Calculated properties

CFO adsorbed on Mo(110) / rev-vdW-DF2 / Bader charge on the adsorbate (net) -1.16 e / adsorption-induced work function change at a coverage of one adsorbate per 1.12 nm² 0.15 eV / ω_max of the adsorbate (harmonic) 1023 cm-1
a rearranged form of amorphous SiO2 with free OH, after adsorbing 4.1 HCl per nm², 1.45 nm² cell / r²SCAN+rVV10 (remark: a rebuilt layer, which a real surface needn't reach; one patch of a glass that a learned potential made) / initial mean Bader charge of surface O later bonded to 1 added H -1.67 e / mean net atomic charge (Bader) after modification, surface O with 1 added H neighbours -1.41 e / pre-modification average O–Si back-bond distance (bonds that remain unbroken) at surface O sites that bind 1 added H 1.630 Å / mean bond distance from surface O carrying 1 added H to its back-bonded Si neighbors, intact bonds, after modification 1.617 Å
amorphous Si3N4 with 4.3 NH2 and 4.3 NH per 100 Å² of surface, reaction Mo(cht)(CO)3 → Mo(cht)(CO)2* + CO (Mo(cht)(CO)3 = tricarbonyl(cycloheptatriene)molybdenum), 1.16 nm² cell / HSE06-D3(BJ)//r²SCAN+rVV10 (remark: not checked against measurements; its edge-sharing tetrahedra may be unusually reactive; one patch of a glass that a learned potential made; the slab has a lower form) / reaction energy to the adsorbed products, relative to the separated reactants -0.22 eV / ΔE, separated reactants → separated products -0.03 eV / energy of desorption of the volatile product 0.19 eV
melt-quenched amorphous InGaZnO4 (quench rate 270 K/ps), O atom (neighbours Zn at 1.87 Å (which has 4 O), Zn at 1.93 Å (4 O), In at 2.09 Å (6 O); 2.57 Å from the defect) at interstitial H (charge 0; as H on metal; nearest metals Zn at 1.7 Å, Zn at 1.9 Å, In at 2.7 Å, Ga at 2.9 Å and Ga at 3.1 Å) / LAK on r²SCAN geometries (remark: a learned potential made the glass; the structure isn't a minimum in HSE06; this form is never the stable one in HSE06) / contact hyperfine parameter for O-17 -23.2 MHz / principal ¹⁷O hyperfine coupling constant of smallest magnitude -3.9 MHz / principal ¹⁷O HFCC (middle in magnitude) -4.3 MHz / ¹⁷O hyperfine principal value (largest in magnitude) -61.3 MHz
the gas-phase reaction B(OSiMe3)3 → B(OSiMe3)2 + OSiMe3 / PBE0-D3(BJ) (remark: not checked against measurements) / ΔH_diss(298 K) of the bond 606.5 kJ/mol / entropy of reaction, ΔS_rxn (T = 298 K, P = 1 bar) 223 J/(mol K)
boron–niobium neutral-atom pair in isolation, lowest electronic state found, head-on collision, by centre-of-mass energy / scalar-relativistic r²SCAN (remark: not checked against measurements) / minimum interatomic separation R_min in a collision at 1 eV 1.434 Å / minimum interatomic separation R_min in a collision at 3 eV 1.362 Å / minimum interatomic separation R_min in a collision at 10 eV 1.211 Å / minimum interatomic separation R_min in a collision at 30 eV 1.024 Å / minimum interatomic separation R_min in a collision at 100 eV 0.792 Å / minimum interatomic separation R_min in a collision at 300 eV 0.577 Å
rupture of the Si–N linkage upon OH⁻ attack on Si(NH2)F2–NH2 (a molecular model of silicon nitride) in aqueous media, 3 further explicit waters, etchant at 1 mol/L, associative path / ωB97M-V/C-PCM//B3LYP-D4 (remark: this method missed its lab check; ωB97M-V's Si-N barriers are far below those from measured etch rates) / largest free energy barrier at 25 °C measured from the reactants or any preceding minimum 41.6 kJ/mol / log₁₀(k_TST/s⁻¹) per bond (25 °C, [etchant] = 1 M) 5.5
shorted FeCAP made of (001)-oriented Pca21 Hf0.5Zr0.5O2 and (0001)-oriented, tungsten-terminated WN electrodes, 8 cation planes thick, ordered alloy, NiAs-type WN strained to fit the film, abrupt single-domain model, polarization counted from cubic fluorite / TASK on r²SCAN+rVV10 geometries (remark: the same calculation in HSE06 missed its lab check; the electrode is strained by up to 7.2%) / n-type Schottky barrier with polarisation pointing away from the interface 2.53 eV / electron barrier height for polarization directed toward the interface 2.48 eV / hole barrier Φ_h at the interface with negative bound polarization charge 2.83 eV / Φ_p (P pointing toward the interface) 2.88 eV
a-In–Ga–Zn–O with cation ratio In:Ga:Zn = 1:1:2, O atom (bonded to 1 In, 1 Ga and 1 Zn; 3.82 Å from the defect) at interstitial H (charge +1; as a hydroxyl; nearest metals In at 2.5 Å, Zn at 2.5 Å, In at 2.7 Å, In at 2.7 Å and Zn at 2.7 Å) / LAK on r²SCAN geometries (remark: such values missed their lab check; a learned potential made the glass) / oxygen-17 quadrupolar coupling C_Q 4.78 MHz
monoclinic zirconium dioxide [P21/c], Zr-site Al, charge +1, spin 1, about C1 symmetry, nucleus: O with 1 Al at 1.98 Å and 3 Zr at 2.20 to 2.64 Å, 3.05 Å from the atom with the most spin / HSE06 (remark: a lower, rearranged state exists) / atomic p spin population ρ_p (PAW sphere) 0.074 electrons
SiO adsorbed on θ-CuAl2(001) with Al termination / detailed balance with unit sticking on RPBE//rev-vdW-DF2 (remark: the same calculation in rev-vdW-DF2 missed its lab check on binding energies) / desorption rate constant at 200 °C, log10(k/s⁻¹) -5.8 / desorption rate constant at 300 °C, log10(k/s⁻¹) -1.9 / desorption rate constant at 400 °C, log10(k/s⁻¹) 0.8
dissociation of adsorbed Hacac into adsorbed acac and H on Ru(10-15), Hacac: acetylacetone (enol), acac: acetylacetonate / RPBE//rev-vdW-DF2 / transition-state energy relative to the adsorbed reactant 0.73 eV / transition-state level on the energy profile, with the gas-phase reactant as zero -0.09 eV